First-principles data

compound & space group & theory & avg. distance from C to its 4 NNs [angstrom] \\
\hline
SiC$_{3}$ & Imm2 & DFT (r2SCAN) & 1.700 \\
CSi$_{3}$ & P2$_{1}$/m & DFT-PBEsol & 1.949 \\
Si$_{6}$GeC$_{3}$Sn$_{2}$ & P1 & DFT-PBEsol & 1.995 \\
GeCN2O & Cc & DFT-PBEsol & 1.458 \\
C2Si3 & Cm & DFT-PBEsol & 1.745 \\
PbSiGeC & I2$_{1}$2$_{1}$2$_{1}$ & DFT-PBEsol & 2.131 \\
CSi$_{5}$ & C2/m & DFT-PBE & 1.899 \\
SnSi$_{4}$Ge$_{2}$C$_{3}$ & Imm2 & DFT-PBE & 2.041 \\
SiCO$_{4}$ & C222$_{1}$ & DFT-PBEsol & 1.383 \\
Sn$_{2}$GeC$_{3}$N$_{8}$ & Pm & DFT-PBE & 1.578 \\